Ca2MgAs2 (space group Cmc21), O on As's site, site 4a at 0 0.18 0.75 / r2SCAN+rVV10 with HSE06 band edges / number of unpaired spins in charge state +1: 0.00 / number of unpaired spins in charge state 0: 1 / number of unpaired spins in charge state -1: 0.00
rhombohedral LaMg3Bi3 (space group R-3), Bi vacancy / r2SCAN+rVV10 with HSE06 band edges / number of unpaired spins in charge state +1: 0.00 / number of unpaired spins in charge state 0: 1
4H-silicon carbide, Be-for-C substitution, site 2a at 0 0 0.19 / r2SCAN with HSE06 band edges (remark: further charges may be stable) / number of unpaired spins in charge state +4: 0.00 / number of unpaired spins in charge state +3: 1 / number of unpaired spins in charge state +2: 0.00 / number of unpaired spins in charge state 0: 2 / number of unpaired spins in charge state -1: 1 / number of unpaired spins in charge state -2: 0.00
inverse perovskite Sr3GeO (space group Pnma), O vacancy / r2SCAN+rVV10 with HSE06 band edges (remark: further charges may be stable) / number of unpaired spins in charge state +1: 1 / number of unpaired spins in charge state 0: 0.00
chalcopyrite copper gallium telluride, antisite Cu on the Ga sublattice / r2SCAN+rVV10 with HSE06 band edges (remark: further charges may be stable) / number of unpaired spins in charge state 0: 0.00 / number of unpaired spins in charge state -1: 1 / number of unpaired spins in charge state -2: 0.00
trigonal Mo2SeS3 (space group P3m1), S vacancy, site 1b at 1/3 2/3 0.88 / r2SCAN+rVV10 with HSE06 band edges / number of unpaired spins in charge state 0: 0.00 / number of unpaired spins in charge state -1: 1
orthorhombic yttrium oxytungstate (space group P212121), F-for-O substitution, site 4a at 0.08 0.84 0.03 / r2SCAN with HSE06 band edges / number of unpaired spins in charge state +1: 0.00 / number of unpaired spins in charge state 0: 1
orthorhombic Zn2GaO2N (space group Cmc21), Ni-for-Zn substitution / r2SCAN with HSE06 band edges (remark: further charges may be stable) / number of unpaired spins in charge state +1: 3 / number of unpaired spins in charge state 0: 2
pseudowollastonite-type barium germanate, C-for-O substitution, site 8f at 0.11 0.31 0.75 / r2SCAN with HSE06 band edges / number of unpaired spins in charge state -2: 0.00
luzonite-type InGa3As4, antisite As on the Ga sublattice / r2SCAN+rVV10 with HSE06 band edges / number of unpaired spins in charge state +2: 0.00 / number of unpaired spins in charge state +1: 1 / number of unpaired spins in charge state 0: 0.00
orthorhombic Ba2CaF6 (space group Immm), Ba interstitial / r2SCAN with HSE06 band edges (remark: further charges may be stable) / number of unpaired spins in charge state +2: 0.00 / number of unpaired spins in charge state +1: 1 / number of unpaired spins in charge state 0: 2
BiVO4 (space group Pbcn), interstitial V / r2SCAN with HSE06 band edges (remark: further charges may be stable) / number of unpaired spins in charge state +5: 0.00 / number of unpaired spins in charge state +4: 1 / number of unpaired spins in charge state +3: 2 / number of unpaired spins in charge state +2: 3 / number of unpaired spins in charge state +1: 4
tetragonal BaLa2PdO5 (space group P4/mbm), Mg-for-La substitution / r2SCAN with HSE06 band edges (remark: further charges may be stable) / number of unpaired spins in charge state 0: 1 / number of unpaired spins in charge state -1: 0.00
rhombohedral gallium(II) sulfide (space group R-3m), N-for-S substitution / r2SCAN+rVV10 with HSE06 band edges / number of unpaired spins in charge state 0: 1 / number of unpaired spins in charge state -1: 0.00
orthorhombic barium digermanate (space group Cmce), Ge vacancy, site 8f at 0 -0.0 0.36 / r2SCAN with HSE06 band edges / number of unpaired spins in charge state -4: 0.00
KTP-type rubidium titanyl phosphate, Rb interstitial / r2SCAN with HSE06 band edges (remark: further charges may be stable) / number of unpaired spins in charge state +1: 0.00 / number of unpaired spins in charge state 0: 1